[DFT (LDA)] TiTa₃C₂ (space group #156): calculated energy band gap = 0.00 eV
[LDA (VWN)] MgAlGaSnAs₄ (space group #82): calculated energy band gap = 0.54 eV
[DFT-PBEsol] ZrOTe (space group #129): lowest Γ-point phonon frequency excluding acoustic modes (imaginary reported as negative) = 71.33 cm-1, orientation-averaged phonon thermal conductivity at 300 K = 9.179 W/(m·K), lattice thermal conductivity κ_⊥ (normal to c) at 300 K = 13.11 W/(m·K), mean κ_lat of the monoisotopic crystal at T = 300 K = 9.387 W/(m·K)
[WC] ZrTa₃Al₂ (space group #42): mean density of states in a window of roughly ±0.2 eV centred on E_F = 0.500 states/eV per atom
[DFT-HSE06] B19 TiAu, under biaxial strain of -2% in the (100) plane: net magnetization = 0.65 μB/atom
[DFT-PBEsol] Na₂LaYTe₄ (space group #10): volume = 32.1 Å³/atom
[DFT-r2SCAN] MoTaCN (space group #157): mean density of states in a window of roughly ±0.4 eV centred on E_F = 0.178 states/eV per atom
[RS-DDH] BeZn4Se3Te2 (space group Imm2), -1.5% uniaxial strain along [010], other dimensions held: calculated E_g (direct) = 2.372 eV
[DFT-HSE06] MoIrAl (space group #74): calculated energy band gap = 0.00 eV
[GFN1-xTB (tight binding)] In2Ga2NAs3 (space group Cm) (remark: without LO-TO splitting): top zone-centre optical mode = 431 cm-1
[DFT-PBEsol] Li₃RhO₄ (space group #65) (remark: not the ground state; without LO-TO splitting): top zone-centre optical mode = 646 cm-1
[TASK] Li₂Ga₂SeSTe₂ (space group #1): harmonic mean of the directional hole effective masses = 0.586 m₀
[DFT-PBEsol] ScTiW₄ (space group #216): mean density of states in a window of roughly ±0.2 eV centred on E_F = 0.700 states/eV per atom, Voigt–Reuss–Hill shear modulus = 82.83 GPa, VRH Young's modulus = 220.0 GPa, c11 = 299.6 GPa, c12 = 170.1 GPa, c44 = 97.63 GPa
[AM05] Co₂AlSi₂ (space group #164): calculated energy band gap = 0.00 eV
[DFT-r2SCAN] LaIn₂BiTe₄ (space group #10), under biaxial strain of +3.6% in the (001) plane: lowest Γ-point phonon frequency excluding acoustic modes (imaginary reported as negative) = -34.47 cm-1
[MACE-MPA-0 (machine-learned potential)] Y3ScO (space group Pm-3m): E_form = -1.19 eV/atom
[optB88-vdW] tungsten digermanide (space group #139), under uniaxial strain of -1% in the [110] direction: lowest Γ-point phonon frequency excluding acoustic modes (imaginary reported as negative) = 152.2 cm-1
[HSE06+D3] Au2SiSe3 (space group Cmc21), on the lattice of Au2SiS3: average nearest-neighbor distance = 2.314 Å, d_avg (Se site to first-shell neighbours) = 2.348 Å
[DFT-PBEsol] CsSiS₃ (space group #2), +1.5% axial strain along [100] at fixed cross-section: static ε_r = 8.8
[r²SCAN+D3(BJ)-ATM] Li₂InGaS₃Se (space group #1): direction-averaged optical dielectric constant = 4.792, n_∞ (orientational average) = 2.189
[DFT-HSE06] Ag₂HgSnS₂Te₂ (space group #42): electron effective mass = 0.09 m₀
[optB88-vdW] GeS2 (space group P3121), +1.5% biaxial strain in the (0001) plane: lowest Γ-point phonon frequency excluding acoustic modes (imaginary reported as negative) = 47.19 cm-1
[DFT-HSE06] Ba3Sc4O9 (space group R-3), +1.5% biaxial strain in the (11-20) plane: calculated energy band gap = 4.98 eV
[DFT-HSE06] Ti₃MoC₄ (space group #166): volume = 10.0 Å³/atom
[DD-RSH-CAM] BSiSbN₄ (space group #146): calculated energy band gap = 5.22 eV
[r²SCAN50+SOC] AgHTe (space group #11) (remark: doubtful: it relaxed to a cell whose proportions differ from the given one's by over 8%): volume = 23.6 Å³/atom
[DFT-PBEsol] ScNbSn (space group #129), constrained to the ScNbGe lattice: mean density of states in a window of roughly ±0.2 eV centred on E_F = 0.952 states/eV per atom, directionally averaged bare plasma frequency = 4.140 eV, Drude ħω_p (ab-plane component) = 4.432 eV, Drude plasma frequency for light polarized along c = 3.484 eV, orientationally averaged ρλ figure of merit = 11.02 10⁻¹⁶ Ω m², ρλ perpendicular to the c-axis = 10.34 10⁻¹⁶ Ω m²
[HSE03] Co₂NiAl (space group #123), under uniaxial strain of -2% in the [110] direction: volume = 11.6 Å³/atom
[LAK] PbSi5C4Ge2 (space group P3m1): E_form = 0.52 eV/atom
[DFT-PBEsol] Mg₂PH (space group #166) (remark: doubtful): harmonic mean of the directional hole effective masses = 0.463 m₀
[DFT-PBEsol] Mg₄Rh₃Cu (space group #166): E_form = -0.35 eV/atom
[DFT-r2SCAN] aluminum thiophosphate (space group #82), under biaxial strain of +1.5% in the (001) plane: E_strained − E_unstrained = 0.636 meV atom⁻¹, average in-plane stress (tensile positive) = 0.354 GPa